Crystal & Symmetry & System & Method & Result \\
\hline
TaBe2 & Fd-3m & spin-orbit: if heavy & Eliashberg theory (on r2SCAN's linear response, with PBEsol's spin-orbit correction) & r2SCAN superconducting transition temperature from isotropic Eliashberg theory including any spin-orbit correction 0.0 K; r2SCAN superconducting critical temperature from the anisotropic Eliashberg equations with any spin–orbit coupling (SOC) correction applied 0.0 K; r2SCAN electron-phonon coupling constant λ including any spin-orbit correction 0.30; logarithmic average phonon frequency ω$_{log}$ in r2SCAN, including any spin-orbit correction 23.4 meV; Sommerfeld coefficient γ (r2SCAN, SOC-corrected where applicable) 3.68 mJ/(mol K²); λ⟨ω²⟩ (r2SCAN, with any SOC correction) 385 meV² \\
Ti$_5$C$_4$O & I4/m & spin-orbit: if heavy & isotropic Eliashberg theory in r2SCAN & r2SCAN superconducting transition temperature from isotropic Eliashberg theory including any spin-orbit correction 0.2 K \\
Hf$_3$Nb$_3$Sb$_2$ & R32 & spin-orbit: if heavy & Eliashberg theory (on r2SCAN's linear response, with PBEsol's spin-orbit correction) & r2SCAN superconducting transition temperature from isotropic Eliashberg theory including any spin-orbit correction 8.5 K; r2SCAN superconducting critical temperature from the anisotropic Eliashberg equations with any spin–orbit coupling (SOC) correction applied 8.5 K; electron-phonon coupling constant λ 1.05; logarithmic average phonon frequency ω$_{log}$ in r2SCAN, including any spin-orbit correction 11.4 meV; Sommerfeld coefficient γ (r2SCAN, SOC-corrected where applicable) 36.11 mJ/(mol K²); clean-limit London penetration depth (r2SCAN, with any spin-orbit correction) 79 nm \\
L12 ScAl$_3$ & - & spin-orbit: if heavy & isotropic Eliashberg theory in r2SCAN & r2SCAN superconducting transition temperature from isotropic Eliashberg theory including any spin-orbit correction 0.0 K \\
CaY$_2$Se$_3$ & P-3m1 & - & isotropic Eliashberg theory in r2SCAN & r2SCAN superconducting transition temperature from isotropic Eliashberg theory including any spin-orbit correction 0.9 K \\
V$_2$BeSi$_3$ & C222$_1$ & spin-orbit: if heavy & isotropic Eliashberg theory in r2SCAN & r2SCAN superconducting transition temperature from isotropic Eliashberg theory including any spin-orbit correction 0.0 K \\
TiPt$_5$Hg$_2$ & P4/mmm & spin-orbit: if heavy & Eliashberg theory (on r2SCAN's linear response, with PBEsol's spin-orbit correction) & r2SCAN superconducting transition temperature from isotropic Eliashberg theory including any spin-orbit correction 0.0 K; r2SCAN superconducting critical temperature from the anisotropic Eliashberg equations with any spin–orbit coupling (SOC) correction applied 0.0 K; r2SCAN electron-phonon coupling constant λ including any spin-orbit correction 0.20; logarithmic average phonon frequency ω$_{log}$ in r2SCAN, including any spin-orbit correction 8.1 meV; Sommerfeld coefficient γ (r2SCAN, SOC-corrected where applicable) 4.37 mJ/(mol K²); twice the first moment of the Eliashberg function α²F(ω) 25 meV² \\
BaAlGe3 & I4mm & spin-orbit: if heavy & isotropic Eliashberg theory in r2SCAN & r2SCAN superconducting transition temperature from isotropic Eliashberg theory including any spin-orbit correction 1.7 K \\
SrPb$_2$Sn$_2$ & Cmcm & spin-orbit: if heavy & Eliashberg theory (on r2SCAN's linear response, with PBEsol's spin-orbit correction) & r2SCAN superconducting transition temperature from isotropic Eliashberg theory including any spin-orbit correction 3.4 K; r2SCAN superconducting critical temperature from the anisotropic Eliashberg equations with any spin–orbit coupling (SOC) correction applied 3.5 K; electron-phonon coupling constant λ 0.91; logarithmically averaged phonon energy ħω_log 6.1 meV; Sommerfeld coefficient γ (r2SCAN, SOC-corrected where applicable) 10.10 mJ/(mol K²); clean-limit London penetration depth (r2SCAN, with any spin-orbit correction) 82 nm \\
L21 ScPd$_2$Al & - & spin-orbit: if heavy & isotropic Eliashberg theory in r2SCAN & r2SCAN superconducting transition temperature from isotropic Eliashberg theory including any spin-orbit correction 0.8 K \\
Nb$_3$W & Cmme & spin-orbit: if heavy & Eliashberg theory (on r2SCAN's linear response, with PBEsol's spin-orbit correction) & r2SCAN superconducting transition temperature from isotropic Eliashberg theory including any spin-orbit correction 12.0 K; r2SCAN superconducting critical temperature from the anisotropic Eliashberg equations with any spin–orbit coupling (SOC) correction applied 12.6 K; electron-phonon coupling constant λ 1.18; logarithmically averaged phonon energy ħω_log 12.9 meV; Sommerfeld coefficient γ (r2SCAN, SOC-corrected where applicable) 22.38 mJ/(mol K²); clean-limit London penetration depth (r2SCAN, with any spin-orbit correction) 41 nm \\
Li$_2$BC$_{11}$ & Pmm2 & spin-orbit: if heavy & isotropic Eliashberg theory in r2SCAN & r2SCAN superconducting transition temperature from isotropic Eliashberg theory including any spin-orbit correction 0.0 K \\